Simulation summary

## gallium mononitride (GaN), Be_Ga–Mn_Ga pair, charge +1, spin 1, about Cs symmetry, nucleus: Ga with 4 N at 1.93 to 2.02 Å, 3.2 Å from the atom with the most spin, mean of 2 alike
DD-PBE0 on HSE06 geometries results
remark: the isotropic part lacks core polarization
A_iso(⁶⁹Ga): 26.2 MHz
axial hyperfine coupling constant b of ⁶⁹Ga (with A∥ = a + 2b): 1.76 MHz

## beta-Ga2O3 [C2/m], Cl on O's site next to Li on Ga's site, charge +1, spin 1, on the Ga site with 4 O at a mean 1.84 Å and the O site with 3 Ga at a mean 1.91 Å, about Cs symmetry, nucleus: Ga with 4 O at 1.82 to 1.89 Å, 1.89 Å from the atom with the most spin, mean of 2 alike
DD-PBE0 on HSE06 geometries results
remark: the isotropic part lacks core polarization
A_iso(⁶⁹Ga): -36.3 MHz
axial hyperfine coupling constant b of ⁶⁹Ga (with A∥ = a + 2b): 0.63 MHz

## magnesium monoxide (MgO), Ga_Mg–H_i pair, charge +1, spin 1/2, about C4v symmetry, nucleus: Ga with 1 H at 1.70 Å and 5 O at 1.85 to 2.12 Å, part of the defect, 1.7 Å from the atom with the most spin
hybrid DFT (HSE06) results
remark: this charge is never the stable one; the isotropic part lacks core polarization
A_iso(⁶⁹Ga): 4155 MHz
axial hyperfine coupling constant b of ⁶⁹Ga (with A∥ = a + 2b): 68.6 MHz

## monoclinic ZrO2 [P21/c], Ga on Zr's site next to interstitial F, charge -1, spin 1/2, about C1 symmetry, nucleus: Ga with 4 O at 1.90 to 1.97 Å, part of the defect, 3.56 Å from the atom with the most spin
r2SCAN on HSE06 geometries results
remark: this charge is never the stable one; the isotropic part lacks core polarization; in a test radical the isotropic part was over 25% off the all-electron value
A_iso(⁶⁹Ga): -0.79 MHz
axial hyperfine coupling constant b of ⁶⁹Ga (with A∥ = a + 2b): 0.27 MHz

## indium monophosphide (InP), point defect Ga_P, charge 0, spin 1, about C3v symmetry, nucleus: Ga with 4 In at 2.54 to 2.69 Å, part of the defect and with the most spin
hybrid DFT (HSE06) results
remark: the ground state is unsure; the isotropic part lacks core polarization
A_iso(⁶⁹Ga): -90.2 MHz
axial hyperfine coupling constant b of ⁶⁹Ga (with A∥ = a + 2b): -44.5 MHz

## gallium monophosphide (GaP), Zn_Ga–Zn_Ga pair, charge -1, spin 1/2, about C2v symmetry, nucleus: Ga with 4 P at 2.36 to 2.38 Å, 5.91 Å from the atom with the most spin, mean of 2 alike
r2SCAN on HSE06 geometries results
remark: probably depends on the cell's size; rough, as it's sensitive to the k-mesh; the isotropic part lacks core polarization; in a test radical the isotropic part was over 25% off the all-electron value
A_iso(⁶⁹Ga): -9.55 MHz
axial hyperfine coupling constant b of ⁶⁹Ga (with A∥ = a + 2b): 3.78 MHz

## gallium monoarsenide (GaAs), Ga_As–v_As pair, charge +2, spin 1/2, about Cs symmetry, nucleus: Ga with 3 As at 2.43 to 2.47 Å and 1 Ga at 2.46 Å, 2.46 Å from the atom with the most spin, mean of 2 alike
PBEsol on HSE06 geometries results
remark: probably depends on the cell's size; the isotropic part lacks core polarization
A_iso(⁶⁹Ga): 219 MHz
axial hyperfine coupling constant b of ⁶⁹Ga (with A∥ = a + 2b): 30.4 MHz

## sapphire (aluminum(III) oxide), Ga_Al–Zn_Al pair, charge +1, spin 1, about C1 symmetry, nucleus: Ga with 6 O at 1.88 to 2.08 Å, part of the defect, 4.92 Å from the atom with the most spin
hybrid DFT (HSE06) results
remark: HSE06, which gave the structure, may spread the hole too far; the isotropic part lacks core polarization
A_iso(⁶⁹Ga): -14.8 MHz
axial hyperfine coupling constant b of ⁶⁹Ga (with A∥ = a + 2b): 0.55 MHz